Calculated properties

1. TiCo2Pt intermetallic (P4/mmm): HSE06 (remark: doubtful) calculated band gap 0.00 eV
2. Ga4TeS3 (P3m1), -2.25% biaxial strain in the (0001) plane: r2SCAN+rVV10 calculated band gap 0.25 eV
3. Heusler AuAgZn2: HSEsol+SOC calculated band gap 0.00 eV
4. TiW2MoS2Se6 (Pmm2): HSEsol calculated band gap 0.00 eV
5. KInAg2F4 (Pm): LDA calculated band gap 0.00 eV
6. CrAu4 intermetallic (I4/m): PBEsol (remark: not the ground state) calculated band gap 0.00 eV
7. TiAuAl (F-43m): evGW0@r2SCAN calculated band gap 0.91 eV
8. sodium telluride NaTe (P63/mmc), using the NaSe cell parameters: LDA (remark: doubtful: the gap is so narrow that the bands may be crossed or inverted) calculated band gap 0.06 eV